First-principles data

PBEsol predicts that diffusion of the Si vacancy along the coincidence interface of tetragonal MoSi2(110) with N-terminated TiN(111) (coincidence-site match of 4:9 surface cells, θ = 0.1°, TiN strain 0.9%, 0.6%) (remark: the same calculation in r2SCAN missed its lab check; an idealized interface) has a ΔE_seg (reference: same defect in bulk MoSi2, negative = segregation favored) of -1.30 eV.